First-principles data

When hydrogenated amorphous silicon nitride (SiN:H) with 20% H is calculated with r²SCAN on r²SCAN+rVV10 cells (remark: the glass is a bond-switching model), the static dielectric constant is 6.71 and the electronic dielectric constant is 3.53.
When a Si atom (in a molecule with no bond to the surface; bonded to N and 3 C) of intact adsorbed SiMe3(NMe2) on a-InGaZnO4 functionalized with OH at 6.9 groups/nm² (coverage 0.86 per nm²) is calculated with PBEsol ΔSCF on r²SCAN+rVV10 geometries (remark: its lab check passed, but had no case like this; one small patch, and a learned potential made the glass; the surface is metastable, as it has a lower form), the Si 2p3/2 binding energy (referenced to the vacuum level of the adsorbate-free surface, calibrated to one measured line) is 105.33 eV.
We ran r2SCAN on Li on Mo's site in Mo in Im-3m (remark: not checked against measurements) and found that its E_sol(Li) vs. bulk Li is 1.27 eV.
We ran ωB97M-V//ωB97X-D3(BJ) on electron-attachment-induced CO loss from gas-phase FeCl(CO)4 giving FeCl(CO)3⁻ (remark: not checked against measurements; the double hybrid and the other functionals disagree) and found that its thermochemical reaction threshold ΔE(0 K) is -1.64 eV.